Computed values

GAM predicts that a neutral Sb vacancy in In5Ga3P6Sb2 (Fmm2) (32-atom cell) (remark: doubtful: the moment doesn't fit the electron count, so bands are partly filled on this k-mesh) has a computed widest gap near the Fermi level of 0.434 eV and a computed gap between filled and empty levels of 0.000 eV.